Computed values

r2SCAN+rVV10 run on Ga1 S5 Sb1 Sr2(010) (#62) finished: surface energy per unit area = 0.49 J/m2
r2SCAN run on Cd2 Cu1 Ga1 Te4(101) (#121) finished: surface energy per unit area = 0.36 J/m2
r2SCAN+rVV10 run on AgHgSbSe2 (P21/m), (010) surface finished: surface energy per unit area = 0.16 J/m2
r2SCAN run on Cr1 Mg2 S8 Sc3(01-12) (#166) (remark: may be polar) finished: surface energy per unit area = 0.81 J/m2
r2SCAN run on Cd1 Cu1 Ga1 S3(51-2) (#8) finished: surface energy per unit area = 0.50 J/m2
r2SCAN+rVV10 run on As1 Mg1 Nd1 O1(102) (#129) finished: surface energy per unit area = 0.89 J/m2
r2SCAN run on Gd1 Ni3(01-15) (#166) (remark: perhaps lowered by a distortion) finished: surface energy per unit area = 1.67 J/m2
r2SCAN run on Cr1 N2(10-10) (#194), nonmagnetic calculation finished: surface energy per unit area = 3.10 J/m2
r2SCAN+rVV10 run on Bi2 O6 Sr1(0001) (#162) finished: surface energy per unit area = 0.87 J/m2
r2SCAN+rVV10 run on I6 Pd1 Se2(001) (#2) finished: surface energy per unit area = 0.14 J/m2
r2SCAN+rVV10 run on Ag1 F6 P1(111) (#225) (remark: may be polar) finished: surface energy per unit area = 0.81 J/m2
r2SCAN run on As3 La1 Si1(010) (#33) finished: surface energy per unit area = 0.74 J/m2
r2SCAN run on tau-MnAl (P4/mmm), (201) surface finished: surface energy per unit area = 1.79 J/m2
r2SCAN+rVV10 run on Bi2 Ge1 O5(401) (#36) (remark: may be polar) finished: surface energy per unit area = 1.05 J/m2
r2SCAN run on As1 Sc1 Te1(101) (#62) finished: surface energy per unit area = 0.52 J/m2
r2SCAN run on B20 RuGe(221) (#198) (remark: may be polar) finished: surface energy per unit area = 1.90 J/m2
r2SCAN run on Ni(110) finished: surface energy per unit area = 2.54 J/m2 [observed: Ni (Fm-3m): mean surface energy 2.28 J/m²]
r2SCAN run on Ga5 O12 Sc3(100) (#230) finished: surface energy per unit area = 1.51 J/m2
r2SCAN run on Fe13 Rh3(110) (#123) finished: surface energy per unit area = 2.43 J/m2
r2SCAN run on Co1 Ir5(151) (#65) finished: surface energy per unit area = 2.76 J/m2
r2SCAN run on Au5 Ge1 Pd6(112) (#71) finished: surface energy per unit area = 1.36 J/m2
r2SCAN run on Hg3 Te4 Zn1(001) (#121) finished: surface energy per unit area = 0.16 J/m2
r2SCAN+U run on F7 Mn2 Rb3(001) (#139) finished: surface energy per unit area = 0.19 J/m2
r2SCAN+rVV10 run on Cl1 O2 Ra1 Sb1(131) (#63) finished: surface energy per unit area = 0.55 J/m2
r2SCAN run on Ni3Ti-type TiPd3(20-21) finished: surface energy per unit area = 1.99 J/m2
r2SCAN run on Al13 Mn2(012) (#2) finished: surface energy per unit area = 1.11 J/m2
r2SCAN run on Al4 C2 S1 Se1(101) (#82) (remark: may be polar) finished: surface energy per unit area = 1.67 J/m2
PBEsol run on N2 Pb1 Sc3(10-12) (#194) finished: surface energy per unit area = 1.51 J/m2
r2SCAN+rVV10 run on K1 S2 Sb1(111) (#15) finished: surface energy per unit area = 0.32 J/m2
r2SCAN run on Hf3 N8 Sc5(01-12) (#166) finished: surface energy per unit area = 1.56 J/m2
r2SCAN run on Ge1 Nb1 Ni1(112) (#62), nonmagnetic calculation finished: surface energy per unit area = 2.05 J/m2
r2SCAN+rVV10 run on alpha-As4S4(100) finished: surface energy per unit area = 0.17 J/m2